Computed values

When the gas-phase dissociative ionization e⁻ + SiHI2 → SiI2⁺ + H + 2 e⁻ is calculated with PBE0-D3(BJ)//ωB97X-D3(BJ) (remark: not checked against measurements), the thermodynamic energy threshold E_thr at 0 K is 10.73 eV.
We ran PBE0-D3(BJ)//ωB97X-D3(BJ) on the gas-phase dissociative electron attachment e⁻ + CrO2H(OiPr) → Cr(O)H(OiPr) + O⁻ (remark: not checked against measurements; the double hybrid and the other functionals disagree) and found that its thermodynamic energy threshold E_thr at 0 K is 3.00 eV.